Simulation summary

- B7C2N7 (space group Cm): HSE06 calculated minimum vertical gap between the valence and conduction bands 3.19 eV
- Nb2CCl2 (space group P-3m1, trigonal): r2SCAN+rVV10 bulk elastic modulus 34 GPa